OFR2 gives CaNi3Si2 (space group P6/mmm) (+1% biaxial strain in the (10-10) plane) a calculated E_gap of 0.00 eV.
HSE06+D3 gives Hf4Se5S3 (space group Pm) (Pm order with 46% unlike pairs) a calculated E_gap of 1.16 eV.
DFT (PBEsol) predicts that Mn2Ni3 (space group R-3m) (-3.6% biaxial strain in the (10-10) plane) has a volume per atom of 9.9 Å^3/atom.
EAM (force field) gives Mg5Zr4 (space group I4/mmm) (+2% biaxial strain in the (110) plane) a volume per atom of 22.2 Å^3/atom.